Crystal  Symmetry  Method  Surface energy [J/m2]
(01-1) CaNb8O48Pb16Ti4Zn3 surface  Cm  r2SCAN  0.89